DFT results

compound  space group  method  remark  result
CaTi2Pd9  P4/mmm  DFT-r2SCAN  -  spectral width of the hyperbolic regime 0.00 eV; absorptive part ε_2 of the interband dielectric function averaged from 800 to 2500 nm 27
C11H9N5O  P2_1  r2SCAN+rVV10  -  effective hole mass along a direction tilted 2° from the c axis 1.2 mₑ; hole mass 2° off the bc-plane normal 4.0 mₑ
SnCO3  Pnma  r2SCAN+rVV10  -  theoretical smallest direct gap including spin–orbit coupling (SOC) 4.36 eV
Ga2SnF8  P-3m1  DFT-r2SCAN  -  DOS effective mass m_d* of the conduction band 1.2 mₑ; conduction-band effective DOS at 300 K 3.4e+19 cm^-3; gap to the next-higher conduction band 3.53 eV; valence-band hole effective mass 2.8 mₑ; hole density-of-states effective mass 5.5 mₑ; effective density of states in the valence band at 300 K 3.3e+20 cm^-3
Tutton's salt Cs2Ni(SO4)2·6H2O  -  r2SCAN+U  -  magnetization M 0.06 Bohr magnetons per atom
BaPd4Ga6  P-6m2  DFT-r2SCAN  -  σ_abs/V for a small spherical nanoparticle in water at λ = 400–700 nm 22 μm²/μm³; σ_abs/V for a small spherical nanoparticle in water at λ = 700–1350 nm 3.4 μm²/μm³
Tl2Pb3Br8  C2/m  r2SCAN+rVV10  -  DOS effective mass m_d* of the conduction band 0.61 mₑ; conduction-band effective DOS at 300 K 1.2e+19 cm^-3; gap to the next-higher conduction band 0.48 eV; valence-band hole effective mass 1.0 mₑ; hole density-of-states effective mass 1.4 mₑ; effective density of states in the valence band at 300 K 3.9e+19 cm^-3
Ca3La3Pd4  Amm2  DFT-r2SCAN  -  imaginary part of the dielectric constant due to interband transitions at 3 eV 8.9; imaginary part of the dielectric constant due to interband transitions at 5 eV 6.2
BaSrPt2Ga2  P-3m1  DFT-r2SCAN  -  CIE 1976 lightness 78; a* coordinate in CIELAB color space -6; CIELAB b* 4; C* (CIELAB color) 7
Cu7Ag  I4/mmm  DFT-r2SCAN  metallic, and in good metals electrons carry most of the heat  B/G 3.07; speed of sound (longitudinal) 4.82 km/s; speed of sound (transverse waves) 2.30 km/s; average sound speed v_avg 2.58 km/s; Debye temp. 334 K; minimum phonon thermal conductivity 0.99 W/(m K)
SrAuScTe3  Pnma  r2SCAN+rVV10  -  DOS effective mass m_d* of the conduction band 2.1 mₑ; conduction-band effective DOS at 300 K 7.4e+19 cm^-3; gap to the next-higher conduction band 0.00 eV; valence-band hole effective mass 0.40 mₑ; hole density-of-states effective mass 0.55 mₑ; effective density of states in the valence band at 300 K 1e+19 cm^-3
Na4CrSbO6  C2  r2SCAN+U  -  B_0 103 GPa